Relaxed structures from a DFT study of interstitial Li at the Ga core of the perfect 60° dislocation in GaAs (F-43m)

They can include metastable forms and reference structures, such as a clean host or a free molecule. Learned potentials proposed many of the starting structures, and made any amorphous part.

The defect in the dipole's cell (As288Ga288Li, charge -2, net moment 1 μB), relaxed in r2SCAN:
577
Lattice="18.9511 -19.7375 -0.8986 22.6495 19.7375 0.508 0 0 16.0337" pbc="T T T"
As 24.852 -0.424 -0.181
Ga 27.086 0.514 -0.208
As 23.019 -3.704 0.02
Ga 18.331 -2.886 0.003
Ga 25.331 -2.863 0.032
Ga 23.179 -6.168 0.144
As 16.095 -3.763 0.087
As 20.651 -16.856 0.2
Ga 16.107 -16.048 0.249
Ga 23.027 -16.023 0.201
As 23.189 -13.556 0.233
As 25.607 -10.27 0.231
Ga 20.921 -9.454 0.221
As 20.871 -6.993 0.164
As 27.958 -6.909 0.209
Ga 16.259 -6.206 0.223
As 30.343 -3.416 0.182
Li 30.29 0.582 0.186
As 16.268 -13.591 0.318
Ga 25.553 -12.76 0.251
Ga 18.569 -12.748 0.259
As 18.618 -10.291 0.264
Ga 27.953 -9.426 0.272
Ga 30.304 -5.968 0.267
Ga 14.054 -9.501 0.383
As 14.004 -7.075 0.388
Ga 11.646 -3.025 0.414
Ga 32.909 -2.739 0.431
As 11.141 -0.65 0.387
As 11.771 -10.317 0.51
As 33.556 -0.33 0.463
Ga 9.472 -6.375 0.62
As 40.471 -0.443 0.633
Ga 35.952 0.428 0.583
As 7.16 -7.052 0.726
As 9.472 -3.991 0.742
As 36.448 2.859 0.815
Ga 5.174 -2.856 0.872
Ga 1.224 0.443 1.032
Ga 32.082 3.892 1.027
Ga 34.416 7.005 0.959
As 5.716 -0.439 1.066
Ga 8.139 0.329 1.065
As 8.823 2.745 1.137
As 32.109 6.3 1.067
Ga 29.809 10.276 1.172
As 29.895 2.954 1.349
Ga 11.356 3.454 1.269
As 11.313 6.006 1.254
Ga 13.65 6.929 1.333
Ga 27.544 7.105 1.285
As 13.655 9.45 1.278
As 27.508 9.52 1.281
Ga 16.004 10.269 1.346
As 16.069 12.751 1.335
Ga 25.33 13.592 1.347
As 18.404 6.148 1.421
As 25.308 6.179 1.388
Ga 20.713 6.976 1.426
As 20.669 9.439 1.384
Ga 22.974 10.277 1.364
As 23.028 12.736 1.379
Ga 18.429 13.551 1.383
As 18.639 16.012 1.429
As 25.506 16.045 1.415
Ga 21.01 16.86 1.447
As 16.252 2.833 1.476
As 23.207 2.859 1.547
Ga 18.558 3.682 1.514
Ga 25.454 3.725 1.489
As 14.445 -0.547 1.551
Ga 16.673 0.383 1.682
As 21.351 -0.445 1.764
Ga 23.608 0.415 1.762
As 28.325 -0.352 1.874
As 19.515 -3.722 2.029
Ga 21.792 -2.886 1.994
As 26.602 -3.66 2.077
Ga 14.931 -2.935 2.074
Ga 28.95 -2.754 2.132
As 17.196 -16.887 2.24
Ga 19.528 -16.027 2.21
Ga 22.032 -12.736 2.237
As 22.087 -10.272 2.228
Ga 24.417 -9.452 2.225
As 17.414 -7.022 2.227
As 24.383 -6.98 2.164
Ga 19.692 -6.177 2.16
Ga 26.71 -6.13 2.192
As 19.703 -13.568 2.256
Ga 15.164 -12.748 2.339
As 29.117 -10.309 2.296
Ga 17.472 -9.47 2.273
As 31.474 -6.87 2.307
As 15.19 -10.31 2.371
Ga 12.866 -6.276 2.41
Ga 33.859 -6.115 2.427
As 12.75 -3.862 2.397
Ga 10.63 -9.535 2.536
As 34.033 -3.639 2.453
Ga 36.465 -2.861 2.53
Ga 32.658 0.617 2.521
As 10.61 -7.134 2.595
As 37.004 -0.436 2.599
Ga 39.371 0.413 2.628
Ga 6.073 -6.211 2.756
Ga 8.463 -3.098 2.789
As 6.161 -3.778 2.851
Ga 30.298 0.737 2.861
Ga 35.424 3.757 2.854
As 35.527 6.187 2.939
As 2.288 -0.412 3.034
As 33.153 3.012 2.98
As 9.053 -0.73 3.092
Ga 4.66 0.438 3.07
As 5.208 2.867 3.102
Ga 7.654 3.624 3.136
Ga 30.977 7.092 3.093
As 30.959 9.501 3.148
As 7.76 6.116 3.162
Ga 10.138 6.899 3.236
As 12.667 2.705 3.313
Ga 28.771 3.931 3.291
As 28.686 6.337 3.264
Ga 12.486 10.337 3.259
Ga 26.39 10.307 3.308
As 26.423 12.745 3.337
Ga 13.146 0.233 3.432
Ga 14.988 3.636 3.435
As 14.876 6.123 3.362
As 21.883 6.153 3.437
Ga 17.207 6.963 3.409
Ga 24.165 6.999 3.393
As 17.179 9.439 3.362
As 24.11 9.452 3.364
Ga 19.509 10.26 3.385
As 19.574 12.725 3.389
Ga 21.902 13.562 3.391
As 22.105 16.02 3.446
Ga 24.437 16.895 3.432
As 19.766 2.854 3.547
As 26.613 2.881 3.482
Ga 22.045 3.694 3.537
As 17.899 -0.448 3.733
Ga 20.163 0.405 3.736
As 24.768 -0.443 3.81
Ga 27.007 0.43 3.8
As 23.006 -3.717 4.028
Ga 18.334 -2.884 4.012
Ga 25.312 -2.871 4.036
As 16.098 -3.76 4.096
As 20.644 -16.859 4.207
Ga 23.022 -16.025 4.208
As 23.187 -13.557 4.241
As 25.606 -10.27 4.24
Ga 20.918 -9.458 4.23
As 20.865 -6.999 4.173
As 27.96 -6.907 4.219
Ga 16.262 -6.202 4.232
Ga 23.172 -6.176 4.153
As 30.354 -3.402 4.198
Ga 16.105 -16.05 4.261
As 16.266 -13.594 4.327
Ga 25.551 -12.76 4.259
Ga 18.567 -12.75 4.268
As 18.614 -10.294 4.272
Ga 27.953 -9.423 4.281
Ga 30.303 -5.951 4.282
Ga 14.06 -9.492 4.391
As 14.008 -7.068 4.396
Ga 11.646 -3.027 4.422
As 11.14 -0.652 4.394
As 11.778 -10.3 4.517
Ga 32.937 -2.701 4.452
Ga 9.472 -6.379 4.628
As 40.438 -0.436 4.637
As 33.607 -0.315 4.582
Ga 35.962 0.409 4.63
As 7.16 -7.06 4.734
As 9.472 -3.994 4.75
As 36.455 2.847 4.828
Ga 5.175 -2.855 4.88
Ga 1.204 0.442 5.038
Ga 32.105 3.944 5.025
Ga 34.427 7.029 4.963
As 5.721 -0.439 5.075
Ga 8.143 0.331 5.073
As 8.825 2.746 5.146
As 32.12 6.342 5.071
Ga 29.811 10.266 5.178
Ga 30.244 0.868 5.339
As 29.831 3.249 5.335
Ga 11.358 3.455 5.277
As 11.314 6.007 5.262
Ga 13.651 6.93 5.341
Ga 27.563 7.063 5.31
As 13.655 9.452 5.285
As 27.517 9.489 5.297
As 16.064 12.76 5.342
As 18.404 6.147 5.428
As 25.312 6.174 5.395
Ga 20.712 6.976 5.431
As 20.668 9.438 5.391
Ga 16.003 10.275 5.353
Ga 22.973 10.276 5.372
As 23.029 12.735 5.386
Ga 18.425 13.558 5.391
Ga 25.329 13.597 5.351
As 18.627 16.021 5.437
As 25.507 16.047 5.421
As 16.25 2.833 5.484
Ga 18.556 3.681 5.522
Ga 25.47 3.722 5.47
Ga 21 16.864 5.456
As 14.444 -0.548 5.558
As 23.22 2.856 5.558
Ga 16.672 0.382 5.687
As 21.359 -0.443 5.788
Ga 23.621 0.413 5.794
As 28.229 -0.319 5.864
As 19.515 -3.722 6.039
Ga 21.792 -2.885 6.005
As 26.603 -3.646 6.079
Ga 14.93 -2.935 6.082
Ga 28.939 -2.702 6.116
Ga 19.53 -16.026 6.22
Ga 22.033 -12.735 6.246
As 22.088 -10.27 6.236
Ga 24.418 -9.449 6.234
As 17.414 -7.023 6.236
As 24.385 -6.977 6.172
Ga 19.691 -6.177 6.169
Ga 26.711 -6.12 6.196
As 17.199 -16.887 6.251
As 19.704 -13.567 6.264
Ga 15.158 -12.75 6.346
As 29.117 -10.311 6.304
Ga 17.471 -9.471 6.282
As 31.475 -6.876 6.313
As 15.189 -10.311 6.379
Ga 12.866 -6.275 6.419
Ga 33.857 -6.116 6.441
As 12.749 -3.861 6.406
Ga 10.631 -9.535 6.547
As 34.024 -3.641 6.476
Ga 36.457 -2.865 6.549
Ga 32.377 0.684 6.518
As 10.61 -7.133 6.605
As 37.008 -0.441 6.641
Ga 39.373 0.412 6.659
Ga 6.074 -6.21 6.761
Ga 8.465 -3.097 6.796
Ga 35.406 3.751 6.846
As 6.163 -3.777 6.858
As 35.52 6.183 6.942
As 2.286 -0.413 7.034
As 33.129 3.01 6.978
As 9.056 -0.729 7.099
Ga 4.659 0.437 7.074
As 5.207 2.866 7.108
Ga 7.654 3.623 7.143
Ga 30.98 7.093 7.11
As 7.759 6.115 7.17
Ga 10.138 6.899 7.244
As 30.959 9.502 7.161
As 12.668 2.706 7.322
As 28.696 6.319 7.324
Ga 12.486 10.334 7.267
Ga 26.386 10.318 7.303
As 26.422 12.752 7.338
Ga 13.149 0.234 7.441
Ga 14.988 3.637 7.444
Ga 28.769 3.901 7.395
As 14.877 6.124 7.37
As 21.879 6.155 7.443
Ga 17.207 6.964 7.416
Ga 24.163 6.995 7.398
As 17.18 9.44 7.368
As 24.111 9.45 7.369
Ga 19.51 10.26 7.392
As 19.574 12.725 7.394
Ga 21.903 13.562 7.397
As 22.106 16.02 7.449
Ga 24.438 16.892 7.439
As 26.591 2.918 7.511
Ga 22.045 3.697 7.539
As 19.766 2.854 7.553
As 17.889 -0.451 7.741
Ga 20.149 0.405 7.744
As 24.836 -0.416 7.846
Ga 27.078 0.508 7.821
As 23.016 -3.705 8.037
Ga 18.332 -2.886 8.021
Ga 25.323 -2.854 8.043
As 16.096 -3.762 8.105
As 20.649 -16.857 8.214
Ga 23.026 -16.024 8.216
As 23.188 -13.557 8.249
As 25.605 -10.271 8.248
Ga 20.92 -9.455 8.238
As 20.87 -6.994 8.181
As 27.956 -6.91 8.224
Ga 16.26 -6.204 8.24
Ga 23.177 -6.168 8.16
As 30.329 -3.417 8.193
Ga 16.102 -16.05 8.265
As 16.265 -13.592 8.334
Ga 25.552 -12.761 8.268
Ga 18.567 -12.749 8.275
As 18.617 -10.291 8.28
Ga 27.952 -9.425 8.288
Ga 30.297 -5.962 8.283
Ga 14.056 -9.497 8.399
As 14.006 -7.072 8.405
Ga 11.647 -3.024 8.431
As 11.143 -0.649 8.403
As 11.775 -10.311 8.526
Ga 32.875 -2.719 8.46
As 33.448 -0.293 8.523
Ga 9.473 -6.374 8.636
As 40.466 -0.444 8.643
Ga 35.881 0.431 8.619
As 7.161 -7.05 8.742
As 9.473 -3.99 8.758
As 36.44 2.857 8.829
Ga 5.175 -2.857 8.887
Ga 1.222 0.442 9.045
Ga 32.104 3.913 9.024
Ga 34.422 7.014 8.971
As 5.72 -0.44 9.081
Ga 8.142 0.329 9.08
As 32.113 6.317 9.084
As 8.824 2.745 9.153
Ga 29.81 10.278 9.186
Ga 11.357 3.454 9.286
As 11.314 6.006 9.27
Ga 13.65 6.929 9.349
Ga 27.536 7.122 9.305
As 13.655 9.45 9.293
As 27.505 9.533 9.301
As 16.069 12.753 9.349
As 29.9 3.032 9.364
As 18.405 6.148 9.437
As 25.305 6.186 9.407
Ga 20.713 6.976 9.441
As 20.67 9.438 9.399
Ga 16.004 10.27 9.361
Ga 22.975 10.276 9.378
As 23.029 12.735 9.393
Ga 18.429 13.552 9.399
Ga 25.331 13.591 9.361
As 18.637 16.012 9.443
As 25.508 16.043 9.429
As 16.252 2.833 9.493
Ga 18.558 3.682 9.53
Ga 25.448 3.732 9.502
Ga 21.008 16.859 9.463
As 14.445 -0.546 9.568
As 23.204 2.862 9.568
Ga 16.673 0.384 9.699
As 21.347 -0.444 9.789
Ga 23.602 0.418 9.783
As 28.305 -0.338 9.881
As 19.516 -3.721 10.047
Ga 21.792 -2.884 10.011
As 26.606 -3.648 10.089
Ga 14.931 -2.934 10.091
Ga 28.955 -2.741 10.142
Ga 19.531 -16.026 10.225
As 22.089 -10.269 10.244
Ga 24.419 -9.449 10.242
As 17.415 -7.02 10.244
As 24.386 -6.975 10.18
Ga 19.693 -6.175 10.177
Ga 26.713 -6.122 10.205
As 17.198 -16.886 10.254
As 19.704 -13.566 10.272
Ga 22.033 -12.734 10.253
As 29.117 -10.31 10.312
Ga 17.475 -9.467 10.29
As 31.475 -6.874 10.318
Ga 15.169 -12.742 10.355
As 15.193 -10.305 10.388
Ga 12.867 -6.274 10.427
Ga 33.859 -6.119 10.441
As 12.75 -3.86 10.415
As 34.032 -3.642 10.459
Ga 36.467 -2.863 10.546
Ga 30.273 0.864 10.543
Ga 10.633 -9.53 10.553
As 10.611 -7.13 10.613
As 37.005 -0.435 10.602
Ga 39.376 0.414 10.639
Ga 32.701 0.686 10.656
Ga 6.074 -6.21 10.773
Ga 8.464 -3.097 10.805
As 6.162 -3.777 10.868
Ga 35.451 3.771 10.867
As 2.294 -0.413 11.044
As 33.167 3.069 11.002
As 35.532 6.199 10.955
As 9.054 -0.729 11.108
Ga 4.664 0.438 11.083
As 5.209 2.867 11.117
Ga 30.98 7.106 11.109
Ga 7.655 3.624 11.152
As 7.76 6.116 11.178
As 30.96 9.512 11.165
As 12.667 2.705 11.33
Ga 28.768 3.972 11.298
As 28.683 6.368 11.289
Ga 10.139 6.899 11.253
Ga 12.487 10.334 11.275
Ga 26.387 10.316 11.328
Ga 13.145 0.233 11.449
As 14.876 6.123 11.379
Ga 17.207 6.962 11.424
Ga 24.161 7.004 11.41
As 17.181 9.437 11.376
As 24.109 9.456 11.381
Ga 19.511 10.258 11.4
As 19.576 12.722 11.403
As 26.422 12.752 11.355
Ga 21.904 13.56 11.406
Ga 24.44 16.893 11.446
As 26.616 2.906 11.501
Ga 14.987 3.636 11.451
As 21.88 6.156 11.455
As 22.109 16.018 11.459
As 19.764 2.855 11.565
Ga 22.042 3.697 11.554
As 17.896 -0.447 11.753
As 24.784 -0.434 11.834
Ga 20.159 0.407 11.757
Ga 27.015 0.458 11.803
As 23.012 -3.71 12.045
Ga 18.334 -2.883 12.03
As 16.099 -3.759 12.113
Ga 25.32 -2.864 12.051
As 20.648 -16.857 12.221
Ga 23.025 -16.024 12.224
Ga 20.921 -9.455 12.247
As 20.869 -6.995 12.19
As 27.961 -6.907 12.233
Ga 16.263 -6.2 12.249
Ga 23.176 -6.171 12.169
As 30.354 -3.412 12.21
Ga 16.12 -16.044 12.279
As 16.271 -13.589 12.344
As 23.189 -13.556 12.257
Ga 25.552 -12.76 12.276
Ga 18.571 -12.746 12.285
As 18.618 -10.29 12.289
As 25.607 -10.269 12.256
Ga 27.954 -9.424 12.297
Ga 30.307 -5.964 12.295
Ga 14.062 -9.489 12.409
As 14.009 -7.066 12.414
Ga 11.646 -3.026 12.439
As 11.14 -0.651 12.411
As 11.78 -10.295 12.535
Ga 32.928 -2.745 12.465
Ga 9.472 -6.377 12.645
As 33.67 -0.359 12.603
As 40.456 -0.438 12.641
Ga 36.023 0.421 12.648
As 7.16 -7.056 12.752
As 9.471 -3.993 12.767
As 36.469 2.859 12.846
Ga 5.175 -2.855 12.897
Ga 1.216 0.442 13.048
Ga 32.112 3.971 13.045
Ga 34.433 7.034 12.982
As 5.721 -0.439 13.091
Ga 8.142 0.33 13.09
As 32.121 6.363 13.091
As 8.825 2.745 13.162
Ga 29.81 10.27 13.197
Ga 30.343 0.865 13.293
As 29.844 3.235 13.321
Ga 11.357 3.454 13.294
As 11.314 6.006 13.279
Ga 27.555 7.077 13.331
As 13.656 9.449 13.3
As 27.514 9.501 13.317
As 18.402 6.147 13.446
As 25.308 6.183 13.414
Ga 13.65 6.929 13.358
Ga 20.71 6.977 13.449
As 20.667 9.439 13.408
Ga 16.005 10.269 13.367
Ga 22.972 10.278 13.39
As 23.029 12.736 13.404
As 16.068 12.752 13.353
Ga 18.428 13.553 13.405
Ga 25.328 13.6 13.37
As 18.636 16.016 13.447
As 25.507 16.049 13.438
As 16.249 2.833 13.502
Ga 18.553 3.682 13.54
Ga 25.468 3.733 13.488
Ga 21.008 16.863 13.469
As 14.441 -0.548 13.575
As 23.221 2.86 13.576
Ga 16.669 0.383 13.705
As 21.363 -0.44 13.806
Ga 23.624 0.419 13.81
As 28.295 -0.312 13.856
Ga 21.795 -2.882 14.022
As 19.518 -3.72 14.056
As 26.611 -3.641 14.097
Ga 14.93 -2.935 14.099
Ga 28.954 -2.721 14.137
Ga 19.538 -16.023 14.236
As 24.39 -6.972 14.189
Ga 19.693 -6.175 14.186
Ga 26.718 -6.118 14.213
As 17.209 -16.885 14.269
As 19.708 -13.565 14.281
Ga 22.036 -12.733 14.263
As 22.091 -10.267 14.253
As 29.117 -10.311 14.32
Ga 17.473 -9.469 14.299
Ga 24.422 -9.446 14.251
As 17.415 -7.021 14.253
As 31.477 -6.88 14.328
Ga 15.163 -12.748 14.364
As 15.19 -10.31 14.397
Ga 12.866 -6.275 14.436
As 12.749 -3.861 14.423
Ga 33.863 -6.133 14.453
As 34.041 -3.661 14.482
Ga 32.528 0.691 14.498
Ga 10.632 -9.534 14.565
As 10.61 -7.133 14.623
Ga 36.476 -2.873 14.56
As 37.062 -0.453 14.644
Ga 39.411 0.412 14.665
Ga 6.073 -6.209 14.78
Ga 8.464 -3.096 14.814
As 6.162 -3.776 14.876
Ga 35.423 3.758 14.868
As 33.138 3.032 14.992
As 35.523 6.188 14.961
As 9.054 -0.729 15.117
As 2.286 -0.411 15.052
Ga 4.659 0.438 15.091
As 5.207 2.867 15.125
Ga 30.983 7.099 15.134
Ga 7.653 3.623 15.16
As 7.759 6.115 15.186
As 30.959 9.506 15.18
As 12.667 2.705 15.339
As 28.704 6.31 15.325
Ga 10.138 6.898 15.261
Ga 12.487 10.33 15.284
Ga 26.384 10.321 15.325
Ga 28.791 3.891 15.425
As 14.876 6.124 15.388
Ga 17.207 6.963 15.434
Ga 24.16 6.997 15.419
As 17.179 9.439 15.385
As 24.109 9.452 15.388
Ga 19.509 10.259 15.41
As 19.574 12.724 15.411
As 26.42 12.755 15.358
Ga 21.903 13.563 15.415
Ga 13.147 0.233 15.458
As 26.6 2.925 15.521
Ga 14.987 3.637 15.461
As 21.878 6.156 15.461
As 22.107 16.021 15.467
Ga 24.439 16.894 15.457
As 19.765 2.855 15.57
Ga 22.044 3.698 15.557
As 17.888 -0.451 15.756
Ga 20.147 0.405 15.759
